Crystal & Symmetry & Case & Method & Distance between the Ru-O neighbours that the load stretches most (at 12.5% tensile strain) [Å] \\
\hline
RuO$_{2}$ & P4$_{2}$/mnm, no. 136 & rutile-type structure, in tension along [001], other stresses relaxed & r²SCAN & 2.104 \\